Compound; Case; Theory; Remark; Result
gas-phase WOCl4 + CH3C(O)OH ⟶ WO(CH3C(O)O)Cl3 + HCl; -; ωB97X-D3(BJ); -; "W-Cl distance (reacting bond in the first reactant) 2.28 Å; W-Cl Mayer bond order (reacting bond in the first reactant) 1.10; Hirshfeld charge on the W in the first reactant 0.69 e; H-O distance (reacting bond in the second reactant) 0.97 Å; H-O Mayer bond order (reacting bond in the second reactant) 0.95"
gas-phase ligand-exchange reaction WH2Cl3 + BH3 → WH3Cl2 + BH2Cl; -; ωB97X-D3(BJ); a structure keeps a stray imaginary mode; "W-Cl distance (reacting bond in the first reactant) 2.26 Å; W-Cl Mayer bond order (reacting bond in the first reactant) 1.14; Hirshfeld charge on the W in the first reactant 0.44 e"
protonolysis reaction WH2Cl3(g) + H2(g) → WH3Cl2(g) + HCl(g); -; ωB97X-D3(BJ); a structure keeps a stray imaginary mode; "W-Cl distance (reacting bond in the first reactant) 2.26 Å; W-Cl Mayer bond order (reacting bond in the first reactant) 1.14; Hirshfeld charge on the W in the first reactant 0.44 e"
post-reaction complex of the ligand exchange WOCl4 + In(CH3)3 → WO(CH3)Cl3 + In(CH3)2Cl in the gas phase; S = 0; ωB97X-D3(BJ); -; "W-Cl distance (bond that the reaction breaks) 2.65 Å; W-Cl Mayer bond order (bond that the reaction breaks) 0.50; In-C distance (bond that the reaction breaks) 3.93 Å; In-C Mayer bond order (bond that the reaction breaks) 0.00; W-C distance (bond that the reaction forms) 2.14 Å; W-C Mayer bond order (bond that the reaction forms) 1.09"
the transition state of the gas-phase ligand exchange WO(CH3)Cl3 + Al(CH3)3 → WO(CH3)2Cl2 + Al(CH3)2Cl; singlet path, step 2 of 2; ωB97X-D3(BJ); -; "W-Cl distance (bond that the reaction breaks) 2.93 Å; W-Cl Mayer bond order (bond that the reaction breaks) 0.28; Al-C distance (bond that the reaction breaks) 2.38 Å; Al-C Mayer bond order (bond that the reaction breaks) 0.28; W-C distance (bond that the reaction forms) 2.22 Å; W-C Mayer bond order (bond that the reaction forms) 0.89"
transition state of the gas-phase ligand metathesis of WH3(O)Cl with SiH4 yielding WH4(O) and SiH3Cl; on the singlet surface; ωB97X-D3(BJ); -; "W-Cl distance (breaking bond) 2.46 Å; W-Cl Mayer bond order (breaking bond) 0.55; Si-H distance (breaking bond) 1.71 Å; Si-H Mayer bond order (breaking bond) 0.43; W-H distance (forming bond) 1.80 Å; W-H Mayer bond order (forming bond) 0.49"